Simulation summary

1. Ni3Sn-type Ti3In, Zr_{In}, 16.7% Zr: DFT-HSE06 density of states within about 0.4 eV of the Fermi level 0.653 states/eV per atom
2. SrBeSbH(11-20) slab [P3m1, no. 156], 8.4 Å film: DFT-HSE06 distance between the film's outermost nuclei 8.271 Å, shortest distance between two atoms 1.410 Å
3. KRhSe2(11-20) slab [R-3m, no. 166], 5.8 Å film: DFT-r2SCAN work function 3.63 eV
4. molybdenum ditelluride, vanadium at the Mo position in a sheet, 1 in 12: r²SCAN+D3(BJ)-ATM (remark: doubtful) substitution energy 0.12 eV
5. Pt3Cu2 [P-3m1, no. 164]: MEAM (force field) elastic constant C44 45.47 GPa, Poisson's ratio (Hill average) 0.374, longitudinal speed of sound in a polycrystal 4.132 km/s, transverse speed of sound in a polycrystal 1.853 km/s, elastic Debye temperature 257.6 K
6. ZrAuAl2 [Cmcm, no. 63]: r²SCAN+SOC density of states within about 0.2 eV of the Fermi level 0.556 states/eV per atom
7. Cs2AuAs [Cmcm, no. 63]: DFT-PBEsol hole mass (harmonic mean over directions) 0.799 m_e
8. Ti3Co2Cu [P-3m1, no. 164]: DFT-PBEsol density of states within about 0.2 eV of the Fermi level 1.047 states/eV per atom, spin polarisation near the Fermi level 18.04 %, shear modulus (Hill average) 47.20 GPa, Young's modulus (Hill average) 129.8 GPa, elastic constant C11 244.5 GPa, elastic constant C12 143.7 GPa
9. MgIn2SnAs4 [I-42m, no. 121], Ag_{Mg}, 1 in 5: DFT-HSE06 calculated widest gap near the Fermi level 0.635 eV, calculated gap between filled and empty levels 0.000 eV
10. Sn7Ge7Si2 [P3m1, no. 156], V_{Ge}^{×} (site 7 of 7), 48-atom cell, from the pure elements: MACE-MPA-0 (machine-learned potential) formation energy 0.96 eV
11. MnReIr8 [P4/m, no. 83]: DFT-HSE06 magnetic moment 0.38 μB/atom
12. Zr3FeSi3 [C2/m, no. 12], Ge_{Si} (next to 3 Fe), 1 in 18: DFT-HSE06 density of states within about 0.4 eV of the Fermi level 0.313 states/eV per atom
13. C15 LaPt2 [Fd-3m]: vdW-DF3-opt2 density of states within about 0.4 eV of the Fermi level 0.517 states/eV per atom
14. ErFe2B2(1 0 0) slab [I4/mmm, no. 139], 3.6 Å film: DFT-PBEsol work function 3.08 eV
15. RuPdGaAl [Pmmm], Hg substituting for Ga, 1 in 8: MGGAC density of states within about 0.4 eV of the Fermi level 0.259 states/eV per atom
16. Na2AcYSe4 [P2/m, no. 10], V_{Ac}^{×}, 32-atom cell: r²SCAN0 calculated widest gap near the Fermi level 2.137 eV, calculated gap between filled and empty levels 0.000 eV, net spin moment of the cell 3 μB, largest spin moment on one atom 0.378 μB
17. TiTa2NbC4(1 1 0) slab [P4/mmm, no. 123], 8.8 Å film: DFT-PBEsol surface energy 1.73 J/m2
18. MgCuSb(10-10) slab [P6_3mc, no. 186], 15.0 Å film: DFT-r2SCAN density of states within about 0.2 eV of the Fermi level 0.151 states/eV per atom
19. WPtAg [P4/nmm, no. 129]: DFT-PBEsol density of states within about 0.4 eV of the Fermi level 0.414 states/eV per atom
20. Hf3Ge2 [P4/mbm, no. 127], Ta_{Hf} (6-fold site), 1 in 18: DFT-r2SCAN lattice constant a 7.104 Å, lattice constant c 3.684 Å, mean distance from the doped site to its 6 nearest neighbours 2.768 Å, change in volume per atom -0.859 %
21. CaZnGe [P31m, no. 157]: DFT-r2SCAN density of states within about 0.4 eV of the Fermi level 0.122 states/eV per atom
22. Au6AgSn8 [R-3], (0001) surface, 12.5 Å film: DFT-r2SCAN mean distance to the nearest neighbour 2.816 Å, distance between the film's outermost nuclei 10.20 Å, shortest distance between two atoms 2.756 Å
23. Mg3Pt2Au [P4/mmm, no. 123], V_{Pt}^{×}, 54-atom cell: DFT-HSE06 density of states within about 0.4 eV of the Fermi level 0.215 states/eV per atom
24. Fe5CoNi4(1 0 1) slab [P4/m, no. 83], 8.9 Å film: r²SCAN+rVV10 work function 4.17 eV
25. WTi2SiC4 [Pm, no. 6]: DFT-PBEsol density of states within about 0.4 eV of the Fermi level 0.358 states/eV per atom
26. Gd3CoAlS7 [P63], neutral S vacancy (site 3 of 3), 24-atom cell, from the pure elements: MACE-MPA-0 (machine-learned potential) formation energy 2.11 eV
27. PtNiCu3 [C2, no. 5], Pd_{Ni}, 1 in 7: N12 density of states within about 0.4 eV of the Fermi level 0.797 states/eV per atom
28. Cs2PtH4 [P4_2/mnm, no. 136]: HSE12s calculated smallest direct gap 4.400 eV
29. CeNiB4 [I4/mmm, no. 139], V_{Ce}^{×} (21-fold site), 24-atom cell: rVV10 density of states within about 0.4 eV of the Fermi level 1.104 states/eV per atom
30. CrCo3(1 1 1) slab [Pm-3m, no. 221], 8.0 Å film: DFT-PBEsol (remark: doubtful) density of states within about 0.2 eV of the Fermi level 1.276 states/eV per atom, spin polarisation near the Fermi level -65.07 %, largest spin moment on one atom 1.741 μB
31. CaCuP2, film, in (100) orientation,, about 10 Å thick (on the ordered crystal's own axes), with La for the outermost Ca: DFT-r2SCAN magnetic moment 0.03 μB/atom
32. Ag9Cu(1 1 0) slab [P4/m, no. 83], 13.5 Å film: r²SCAN+D3(BJ)-ATM+SOC density of states within about 0.2 eV of the Fermi level 0.275 states/eV per atom